Simulation summary

formula	case	method	remark	smallest bonded Al–O distance [angstrom]	d_max(Al–O) [angstrom]
bare amorphous Al2O3	surface Al atom (bonded to 5 O; 2.4 Å below the adsorbate-free surface's top heavy atom) beside reacted AlMe2Cl (split into C2H6Al (on Al and O) and Cl (on Al)), coverage 0.90 per nm²	r2SCAN+rVV10	one small patch, and a learned potential made the glass; other products may be lower	1.81	1.89